First-principles data

[SOGGA] Cu₂GeS₃ [P31m], using the Cu₂GeSe₃ cell parameters (remark: doubtful: a control may not isolate what it is meant to, or may not be quite as described): electronic DOS in a window of about ±0.4 eV centered on the Fermi energy = 0.510 states/eV per atom
[vdW-DF3-opt2] Ti3WN2 [Imma]: electronic DOS in a window of about ±0.4 eV centered on the Fermi energy = 0.633 states/eV per atom
[r²SCAN] Sc₂MnRu₂Sn [C2/m]: electronic DOS in a window of about ±0.4 eV centered on the Fermi energy = 0.369 states/eV per atom, spin polarization around the Fermi energy = -6.03 %, maximum zone-centre phonon frequency ω_max of the modelled cell = 290.0 1/cm, largest atomic spin magnetic moment = 3.755 μB, mixing energy relative to Sc₂Ru₃Sn and Sc₂Mn₃Sn in the P3̄m1 structure = -58.08 meV atom⁻¹
[GGA-PBEsol] BaFe2PAs [Fmm2]: electronic DOS in a window of about ±0.4 eV centered on the Fermi energy = 0.702 states/eV per atom, maximum zone-centre phonon frequency ω_max of the modelled cell = 420.6 1/cm
[HSE06] Sn₄Pb [I4/m] (remark: doubtful): electronic DOS in a window of about ±0.4 eV centered on the Fermi energy = 0.411 states/eV per atom
[optB88-vdW] SrIrGe₃ [Fmm2]: electronic DOS in a window of about ±0.4 eV centered on the Fermi energy = 0.385 states/eV per atom
[LDA] Ag₅Pt [Pmmm]: electronic DOS in a window of about ±0.4 eV centered on the Fermi energy = 0.330 states/eV per atom
[BEEF-vdW] Sr2MgAlIn2 [Cm]: electronic DOS in a window of about ±0.4 eV centered on the Fermi energy = 0.454 states/eV per atom
[LDA] BaSr3Ni4Si4 [I4mm], +2.25% biaxial strain in the (100) plane: electronic DOS in a window of about ±0.4 eV centered on the Fermi energy = 0.705 states/eV per atom
[rev-vdW-DF2+SOC] Mn₂CoPt [P4/mmm]: electronic DOS in a window of about ±0.4 eV centered on the Fermi energy = 1.356 states/eV per atom, largest atomic spin magnetic moment = 1.438 μB, magnitude of the largest atomic orbital magnetic moment = 0.021 μB
[HSE06] Sn4Se3S3 [P2/m]: electronic DOS in a window of about ±0.4 eV centered on the Fermi energy = 0.363 states/eV per atom
[optB88-vdW] LaFeMoC2 [I-4m2]: electronic DOS in a window of about ±0.4 eV centered on the Fermi energy = 0.669 states/eV per atom
[HISS] KRbAuBr3Cl [Pm]: electronic DOS in a window of about ±0.4 eV centered on the Fermi energy = 0.306 states/eV per atom, maximum zone-centre phonon frequency ω_max of the modelled cell = 243.3 1/cm, mixing energy relative to Rb₂AuBr₃Cl and K₂AuBr₃Cl in the Amm2 structure = 0.304 meV atom⁻¹
[BLYP] Ti₆Nb₃NiPd₂ [Cmmm], shear strain of +3.38% between the [100] and [001] directions: electronic DOS in a window of about ±0.4 eV centered on the Fermi energy = 1.062 states/eV per atom
[r²SCAN] SrSnAs [P2₁/m]: electronic DOS in a window of about ±0.4 eV centered on the Fermi energy = 0.390 states/eV per atom
[AM05] ScRh₃B₂ [P6/mmm]: electronic DOS in a window of about ±0.4 eV centered on the Fermi energy = 0.454 states/eV per atom